r²SCAN run on In2AlN2As in Pm finished: mean density of states in a window of roughly ±0.4 eV centred on E_F = 0.088 states/eV per atom
r²SCAN run on TiRuO4 in Cmmm, In atom occupying a Ti lattice site, 1 in 4 finished: mean density of states in a window of roughly ±0.4 eV centred on E_F = 0.254 states/eV per atom, DOS spin polarization near E_F = -72.92 %, net magnetic moment of the simulation cell (spin only) = 8.998 μB, maximum local spin moment = 1.267 μB
r2SCAN+rVV10 run on LaPd2In in P63/mmc finished: mean density of states in a window of roughly ±0.4 eV centred on E_F = 0.491 states/eV per atom
r²SCAN run on Ta6NbRu5Cu2 in Pm, neutral Ru-on-Cu antisite (13-fold site), 28-atom cell finished: mean density of states in a window of roughly ±0.4 eV centred on E_F = 0.573 states/eV per atom
r²SCAN run on rock-salt HfN, neutral C interstitial defect, 32-atom cell finished: mean density of states in a window of roughly ±0.4 eV centred on E_F = 0.260 states/eV per atom
r²SCAN run on pyrite-type RuTe2, In atom occupying a Ru lattice site, 25% In finished: mean density of states in a window of roughly ±0.4 eV centred on E_F = 0.411 states/eV per atom
TPSS run on ZrP2 in Pnma, vanadium atom occupying a Zr lattice site, 1 in 8 finished: mean density of states in a window of roughly ±0.4 eV centred on E_F = 0.285 states/eV per atom
GGA-PBE run on TaSi2 in P3212, Ge atom occupying a Si lattice site, 1 in 18 finished: mean density of states in a window of roughly ±0.4 eV centred on E_F = 0.300 states/eV per atom
GGA-PBEsol run on ordered Hf0.6Zr0.4N in R-3m finished: mean density of states in a window of roughly ±0.4 eV centred on E_F = 0.311 states/eV per atom
r²SCAN run on Li3TlTe3 in Pm-3m (remark: doubtful) finished: mean density of states in a window of roughly ±0.4 eV centred on E_F = 0.328 states/eV per atom
WC run on Ti5CN4 in R-3m finished: mean density of states in a window of roughly ±0.4 eV centred on E_F = 0.386 states/eV per atom
BLYP run on C15 Be2Cu, Pd atom occupying a Cu lattice site, 12.5% Pd finished: mean density of states in a window of roughly ±0.4 eV centred on E_F = 0.175 states/eV per atom
PW91 run on In2Ga4AsSb5 in Pm, Sn atom occupying a Sb lattice site (site 4 of 5), 10% Sn finished: mean density of states in a window of roughly ±0.4 eV centred on E_F = 0.120 states/eV per atom
r²SCAN run on HfZrC2 in R-3m, Ti substituting for Hf, 1 in 7 finished: mean density of states in a window of roughly ±0.4 eV centred on E_F = 0.140 states/eV per atom
PBE+D3(BJ) run on ordered Ti0.5Zr0.5SSe in P-3m1, neutral H interstitial defect, 24-atom cell finished: mean density of states in a window of roughly ±0.4 eV centred on E_F = 0.328 states/eV per atom
GGA-PBEsol run on Rh in Fm-3m, substitutional Pt, 1 in 27 finished: mean density of states in a window of roughly ±0.4 eV centred on E_F = 1.359 states/eV per atom